Calculated properties

Compound	Symmetry	System	Theory	Remark	Result
dichromium boride	I4/mcm	(101) face, 6.5 Å film	DFT (r2SCAN)	-	average nearest-neighbour interatomic distance 2.084 Å; slab thickness between the outermost nuclei 5.066 Å; shortest interatomic distance 1.970 Å
CdGaAsS	R3m	(11-20) surface, 4.0 Å film	hybrid DFT (HSE06)	-	average nearest-neighbour interatomic distance 2.357 Å; slab thickness between the outermost nuclei 2.563 Å; shortest interatomic distance 2.274 Å
Pd5BiSe2	I4/mmm	atomically thin sheet, 3 layers	r²SCAN+D3(BJ)	-	average nearest-neighbour interatomic distance 2.570 Å; vertical height h between the lowest and highest atoms 24.08 Å; mean interlayer d-spacing 8.696 Å
MoAl	P4/nmm	(100) face, 8.0 Å film	DFT (r2SCAN)	-	average nearest-neighbour interatomic distance 2.608 Å; slab thickness between the outermost nuclei 6.488 Å; shortest interatomic distance 2.496 Å
W2CoPt	I4/mmm	(100) face, 7.5 Å film	DFT (r2SCAN)	-	average nearest-neighbour interatomic distance 2.552 Å; slab thickness between the outermost nuclei 5.655 Å; shortest interatomic distance 2.516 Å
Ta3MoN4	P2/m	(110) surface, 5.0 Å film	DFT-PBEsol	-	average nearest-neighbour interatomic distance 2.105 Å; slab thickness between the outermost nuclei 3.805 Å; shortest interatomic distance 2.060 Å
Ir4Co5	I4/mmm	(110) surface, 11.0 Å film	DFT (r2SCAN)	-	average nearest-neighbour interatomic distance 2.536 Å; slab thickness between the outermost nuclei 9.217 Å; shortest interatomic distance 2.469 Å
Hf2In5	-	slab cut parallel to the (100) plane, about 10 Å thick, with Mg for the outermost In	DFT-PBEsol	-	average nearest-neighbour interatomic distance 2.960 Å; vertical height h between the lowest and highest atoms 9.478 Å; substituent–host nearest-neighbor distance in the film 2.847 Å
ScPtAgIn	F-43m	(110) face, 4.7 Å film	DFT (r2SCAN)	-	average nearest-neighbour interatomic distance 2.719 Å; slab thickness between the outermost nuclei 2.977 Å; shortest interatomic distance 2.592 Å
Ba2SnBi2	Cmc2_1	(100) face, 9.4 Å film	hybrid DFT (HSE06)	-	average nearest-neighbour interatomic distance 3.173 Å; slab thickness between the outermost nuclei 8.006 Å; shortest interatomic distance 2.949 Å
MgRuCoGe	F-43m	(110) face, 6.3 Å film	DFT (r2SCAN)	doubtful: the cells may be in different spin or electronic states, so their differences needn't come from the stated change	average nearest-neighbour interatomic distance 2.507 Å; slab thickness between the outermost nuclei 5.194 Å; shortest interatomic distance 2.449 Å
CoAl	P213	(001) surface, 9.1 Å film	DFT-PBEsol	-	average nearest-neighbour interatomic distance 2.360 Å; slab thickness between the outermost nuclei 7.668 Å; shortest interatomic distance 2.312 Å
La6Te3SeS2	C2/m	(010) surface, 19.3 Å film	DFT (r2SCAN)	-	average nearest-neighbour interatomic distance 3.011 Å; slab thickness between the outermost nuclei 17.92 Å; shortest interatomic distance 2.897 Å
zircon-type yttrium chromate(V)	-	(110) face, 7.5 Å film	DFT (r2SCAN)	-	average nearest-neighbour interatomic distance 1.798 Å; slab thickness between the outermost nuclei 7.025 Å; shortest interatomic distance 1.670 Å
Ti5Zn2Al	I4/mmm	(100) surface, 4.0 Å film	DFT (r2SCAN)	-	average nearest-neighbour interatomic distance 2.631 Å; slab thickness between the outermost nuclei 2.044 Å; shortest interatomic distance 2.593 Å
BaAl2Sn2	I4/mmm	(100) face, 9.3 Å film	DFT-PBEsol	-	average nearest-neighbour interatomic distance 2.923 Å; slab thickness between the outermost nuclei 7.581 Å; shortest interatomic distance 2.726 Å